[MACE-MPA-0 (machine-learned potential)] TiRhCuGa (space group F4̄3m): modulus of rigidity (Hill average) = 32.34 GPa, modulus of elasticity (Hill average) = 90.82 GPa, stiffness matrix element C11 = 167.7 GPa, stiffness matrix element C12 = 152.6 GPa, stiffness matrix element C44 = 75.33 GPa, νH = 0.404
[DFT (PBEsol)] Mo2CoB2 (space group Immm), +1% biaxial strain in the (001) plane, other dimensions held: minimum optical phonon frequency ω_min at the Γ point (imaginary modes negative) = 214.6 cm^-1
[DFT (r2SCAN)] ordered In₀.₄Ga₀.₄Al₀.₂As (space group Imm2): density = 5.130 g cm⁻³, mean nearest-neighbour distance = 2.487 Å, a-axis length = 4.128 Å, b lattice parameter = 20.71 Å, c = 5.837 Å, average of the 4 shortest interatomic distances from the As site = 2.533 Å
[DFT (LDA)] Ba₃Sc₂ZrS₉ (space group P3̄m1): density of states within about 0.4 eV of the Fermi energy = 0.543 states/eV per atom
[hybrid DFT (HSE06)] Hf₂GaN (space group R3m), at 2.5 GPa: atomic volume = 15.3 Å³/atom
[DFT (r2SCAN)] Ga₇PSb₆ (space group I4̄m2) (remark: without LO-TO splitting): highest optical phonon frequency at Γ = 315 cm^-1
[MS-PBEl] infinite-layer CaCuO₂, +1.6% (110) biaxial strain: density of states within about 0.2 eV of the Fermi energy = 0.175 states/eV per atom, mean magnitude of the group velocity on the Fermi surface = 6.861 10⁵ m/s, energy relative to the unstrained structure = 4.266 meV per atom, mean in-plane normal stress in the tension-positive convention = 3.789 GPa
[DFT (r2SCAN)] NaBrF₂ (space group P6₃/mmc), at 8 GPa (remark: without LO-TO splitting): highest optical phonon frequency at Γ = 575 cm^-1